Sc at the Σ5 (210)[001] symmetric tilt grain boundary of Cu (fcc), substituted for Cu, areal solute concentration 7.0 atoms/nm² | DFT-r2SCAN (remark: the solute changed the boundary's structure) | shortest Sc–Cu interatomic distance 2.35 Å | Bader charge qB of the Sc impurity 1.55 e | additional expansion perpendicular to the boundary plane vs. the clean boundary 0.21 Å